Calculated properties

crystal, symmetry, system, theory, result
SnAuPd, I4mm, -, GGA-PBEsol, density of states within about 0.4 eV of the Fermi energy 0.361 states/eV per atom
Cu2AgNi (11-20), R3m, film thickness 6.6 Å, EAM (force field), surface energy γ 1.38 J/m²